When ordered Ba₁.₅Ca₀.₅Ti₂O₅ (I4/mmm) (using the Ba₃EuTi₄O₁₀ cell parameters) is calculated with r²SCAN (remark: doubtful: the cells may be in different spin or electronic states, so their differences needn't come from the stated change), the average DOS within approximately ±0.4 eV of the Fermi level is 0.358 states/eV per atom, the arithmetic mean of the Voigt and Reuss shear moduli is 64.75 GPa, the Young's modulus (Voigt–Reuss–Hill average) is 166.4 GPa, the elastic stiffness c11 is 298.8 GPa, the elastic stiffness c12 is 93.21 GPa and the elastic stiffness c13 is 70.22 GPa.